Calculated properties

| compound | symmetry | functional | remark | E$_{form}$ [eV atom⁻¹] |
|---|---|---|---|---|
| Nb8Fe | Fmmm | MACE-MPA-0 (machine-learned potential) | - | 0.0 |
| Hf2MoTiO8 | C222 | optPBE-vdW | - | -3.2 |
| C$_{10}$H$_8$Br$_2$Cl$_2$As$_2$Pt | P$\bar{1}$ | HSE06+D3(BJ) | - | 0.0 |
| TiMo3S2Te6 | P3m1 | DFT-HSE06 | doubtful: it includes the strain energy of another functional's geometry | -0.5 |
| vanadium manganese aluminum carbide V$_3$MnAl$_2$C$_2$ | P3m1 | PET-OMat-S (machine-learned potential) | - | -0.5 |
| Sn2WSe4Te2 | P3m1 | PET-OMAD-S (machine-learned potential) | doubtful: it includes the strain energy of another functional's geometry | -0.1 |
| strontium calcium titanium oxide SrCaTi$_4$O$_8$ | Amm2 | BEEF-vdW | doubtful: it includes the strain energy of another functional's geometry | -3.0 |
| RbBaTeF | P4/nmm | DFT-r2SCAN | - | -2.4 |